Calculated properties

We ran r²SCAN on the Si_Ru + H_i defect complex in ruthenium (Ru) in P63/mmc (96-site supercell, 3.30 Å apart, sharing 3 host neighbours, H beside 6 Ru) and found that its shortest H-Ru distance is 1.93 Å.